We ran DD-PBE0 + transition-state theory with r²SCAN prefactors on oxygen vacancy point defect in non-crystalline InGaZnO₄ (number of atoms: 168, sample index: 8) (remark: a learned potential made the glass; not checked against measurements; corrected for the glass's own relaxation; a lower path may be missing) and found that its log D_0 (base 10, D_0 in cm²/s) from the Arrhenius relation D = D_0 exp(-E_a/kT), q = +2, 100 to 400 °C is -1.7.